DFT results

At the r2SCAN+rVV10 level, VAlGe (Fdd2) shows a volume of 14.4 A^3/atom.

At the DFT-r2SCAN level, O at infinite dilution in Y2ZrN3 (P6_3/mmc) shows an enthalpy of solution of O substituting for N of -7.02 eV, an E_sol(O_N) at the solubility limit of -0.45 eV and a relaxation volume of O on the N site of -1.6 Å³.

At the DFT-r2SCAN level, La22GdThO32Cl8 (P4mm) shows a volume of 19.5 A^3/atom.

According to DFT-r2SCAN, a (001)-oriented surface of LaScCCl2 (P2_1/m) has a surface formation energy of 0.03 J/m^2.

At the r2SCAN+U level, Ni4GeO6 (C2/m) shows a density of 6.27 g/cm³ and a decomposition energy ΔEd (compound minus competing phases) of 71 meV atom⁻¹.

According to DFT-r2SCAN, a (101)-oriented surface of La2MnO4 (I4/mmm) (remark: perhaps lowered by a distortion) has a surface formation energy of 0.70 J/m^2.

At the DFT-HSE06 level, Sr2CaONH (Pnma) shows a calculated minimum direct energy gap of 3.19 eV, a calculated band gap with SOC of 3.12 eV, a density of 3.91 g/cm³ and a decomposition energy ΔEd (compound minus competing phases) of 74 meV atom⁻¹.

At the DFT-r2SCAN level, CaPtSiO5 (P2_12_12_1) shows a shear modulus μ of 48 GPa and an E of 128 GPa.

According to DFT-HSE06, BeRh2O4 (Pnma) has a volume of 9.5 A^3/atom.

According to r2SCAN+rVV10, a (10-10)-oriented surface of SnP2O7 (P6_3/m) has a semilocal IP of 8.76 eV and an electron affinity Eea calculated with a semilocal XC functional of 3.60 eV.

According to DFT-r2SCAN, ScFeCo (Imma) has a density of 6.21 g/cm³, a decomposition energy ΔEd (compound minus competing phases) of -4 meV atom⁻¹, an E_coh per atom of 4.75 eV per atom and a Fermi-level density of states of 0.50 per eV per atom.

According to HSEsol, Ba24In16GaP31 (P1) has a volume of 29.4 A^3/atom.

According to the study of adsorption in BEEF-vdW (on RPBE's structures), a (001)-oriented surface of Ti4Ta3GaAlC6 (P2/m) (slab: large) has a BEEF-vdW ensemble uncertainty in the H adsorption energy of 0.11 eV, a BEEF-vdW ensemble uncertainty in the N adsorption energy of 0.36 eV and a BEEF-vdW ensemble standard deviation of E_ads(H) − E_ads(N) of 0.28 eV.

At the DFT-PBEsol level, Ti5H4S2 (I4/mmm) shows a ΔHf of -0.84 eV per atom.

According to DFT-r2SCAN, Re5B2P (I4/mcm) has a ΔHf of -0.09 eV per atom.

According to DFT-HSE06, YAl3S6 (P-31c) has a calculated energy band gap of 4.27 eV.